DFT results

When SiC (R3m) is measured, a = 3.08, c = 68 Å (27R) and the density is 3.21 g/cm³ (27R). PBEsol gives 27R-SiC a unit-cell parameter a of 3.080 angstrom, a c-axis lattice parameter of 68.03 angstrom, a density of 3.216 g cm⁻³, an avg. NN distance rNN of 1.886 angstrom and a smallest separation between any silicon atom and another atom of 1.885 angstrom.
PBE gives WMoO₆ [P4/mmm, #123] a unit-cell parameter a of 3.827 angstrom, a c-axis lattice parameter of 7.654 angstrom, a density of 5.567 g cm⁻³ and an avg. NN distance rNN of 1.912 angstrom.
Measurements on unstrained Ca3Cu2O4Cl2 (I4/mmm) find a = 3.863 Å (powder). PBE gives Ca3Cu2O4Cl2 [I4/mmm] (+1% biaxial strain in the (001) plane) a unit-cell parameter a of 3.918 angstrom, a c-axis lattice parameter of 21.59 angstrom, a density of 3.830 g cm⁻³, an avg. NN distance rNN of 2.266 angstrom, a minimum distance from O to its nearest neighbors of 1.961 angstrom and a maximum first-shell bond length around oxygen of 1.961 angstrom.
LDA predicts that HfZrSi₂O₈ [I4̄m2, #119] (-3% (001) biaxial strain) has a unit-cell parameter a of 6.346 angstrom, a c-axis lattice parameter of 6.059 angstrom, a density of 6.178 g cm⁻³, an avg. NN distance rNN of 1.679 angstrom, a minimum distance from Zr to its nearest neighbors of 2.039 angstrom and a maximum first-shell bond length around zirconium of 2.279 angstrom.
r²SCAN gives HfZrTi₂Si₄ [Pmm2, #25] a unit-cell parameter a of 3.667 angstrom, a b-axis length of 7.514 angstrom, a c-axis lattice parameter of 4.771 angstrom, a density of 6.035 g cm⁻³ and an avg. NN distance rNN of 2.611 angstrom.
PBEsol gives LiInHf₂O₆ [Pmm2, #25] a unit-cell parameter a of 3.545 angstrom, a b-axis length of 7.933 angstrom, a c-axis lattice parameter of 4.967 angstrom, a density of 6.831 g cm⁻³ and an avg. NN distance rNN of 2.002 angstrom.
PBEsol predicts that ZrMoO₄ [P2₁, #4] (uniaxial strain ε = +1.5% along [001]) has a unit-cell parameter a of 5.029 angstrom, a b-axis length of 5.033 angstrom, a c-axis lattice parameter of 5.305 angstrom, a density of 6.351 g cm⁻³, an avg. NN distance rNN of 2.042 angstrom and a minimum distance from Mo to its nearest neighbors of 1.980 angstrom.
r²SCAN predicts that InGa₂Sb₃ [Imm2, #44] has a unit-cell parameter a of 4.431 angstrom, a b-axis length of 13.30 angstrom, a c-axis lattice parameter of 6.287 angstrom, a density of 5.551 g cm⁻³ and an avg. NN distance rNN of 2.684 angstrom.
r²SCAN gives Cd₂SSe [Cm, #8] a unit-cell parameter a of 15.69 angstrom, a b-axis length of 4.255 angstrom, a c-axis lattice parameter of 7.367 angstrom, a density of 5.136 g cm⁻³, an avg. NN distance rNN of 2.579 angstrom and a β (conventional cell) of 118.0 °.
PBE predicts that TaNb₃Co₈ [R3m, #160] (uniaxial strain ε = +1.6% along [0001]) has a unit-cell parameter a of 4.733 angstrom, a c-axis lattice parameter of 23.64 angstrom, a density of 10.11 g cm⁻³, an avg. NN distance rNN of 2.501 angstrom, a minimum distance from Co to its nearest neighbors of 2.356 angstrom and a maximum first-shell bond length around cobalt of 2.403 angstrom.
PBEsol gives HfZrN₂ [P6̄m2, #187] (uniaxial strain ε = -0.75% along [11̄00]) a unit-cell parameter a of 3.126 angstrom, a c-axis lattice parameter of 5.420 angstrom, a density of 10.73 g cm⁻³, an avg. NN distance rNN of 2.246 angstrom, a minimum distance from N to its nearest neighbors of 2.239 angstrom and a maximum first-shell bond length around nitrogen of 2.277 angstrom.
PBEsol predicts that GaAlNAs [P3m1, #156] (-1.6% (0001) biaxial strain) has a unit-cell parameter a of 3.507 angstrom, a c-axis lattice parameter of 6.037 angstrom, a density of 4.793 g cm⁻³, an avg. NN distance rNN of 2.050 angstrom, a minimum distance from N to its nearest neighbors of 1.883 angstrom and a maximum first-shell bond length around nitrogen of 2.096 angstrom.